DFT results

We ran HSE06 on Li2GeSSe2 (Cmc21) and found that its wavenumber of the lowest-lying optical phonon at the Brillouin zone centre (negative if imaginary) is 56.90 cm^-1.
When Cu2P (Fm-3m) is calculated with SG4, the V/N is 13.2 Å3/atom.
When TiGeAs (I4mm) is calculated with r2SCAN, the E_form is -0.46 eV atom⁻¹.
When K2BaSrI6 (C2/m) is calculated with PBEsol, the calculated band gap is 3.51 eV.